First-principles data

Meep, on r2SCAN run on HfN4Ti4 [I4/m], gap: HSE06, wavelength: 365, period: 40, width: 12, height: 150 finished: wire-grid polarizer extinction ratio at 365 nm = 17.9 dB, wire-grid polarizer transmittance at 365 nm = 72 %
Meep, on r2SCAN with the gap of HSE06 run on Ni3(PO4)(P2O7) [P21/c], gap: HSE06, wavelength: 365, period: 100, width: 30, height: 150 finished: wire-grid polarizer extinction ratio at 365 nm = 2.0 dB, wire-grid polarizer transmittance at 365 nm = 87 %
Meep, on r2SCAN+rVV10 run on MnGa2 [P4/mmm] finished: wire-grid polarizer extinction ratio at 365 nm = 32.8 dB, wire-grid polarizer transmittance at 365 nm = 65 %
Meep, on r2SCAN run on Al7Cu2Y3 [R-3m] finished: wire-grid polarizer extinction ratio at 365 nm = 32.8 dB, wire-grid polarizer transmittance at 365 nm = 68 %
Meep, on r2SCAN run on AlCoFe6 [P4/mmm] finished: wire-grid polarizer extinction ratio at 365 nm = 29.9 dB, wire-grid polarizer transmittance at 365 nm = 67 %
Meep, on r2SCAN run on BFe6Ga2 [P-62m] finished: wire-grid polarizer extinction ratio at 365 nm = 27.6 dB, wire-grid polarizer transmittance at 365 nm = 66 %
Meep, on r2SCAN run on G-phase Ni16Si7V6 finished: wire-grid polarizer extinction ratio at 365 nm = 28.1 dB, wire-grid polarizer transmittance at 365 nm = 67 %
an index that was given by hand run on SeTaTi [P4/nmm], gap: HSE06, wavelength: 365, period: 100, width: 30, height: 150 (remark: with an index that was given by hand) finished: wire-grid polarizer extinction ratio at 365 nm = 27.5 dB, wire-grid polarizer transmittance at 365 nm = 66 %, film refractive index at 365 nm = 2.35, film extinction coefficient at 365 nm = 2.55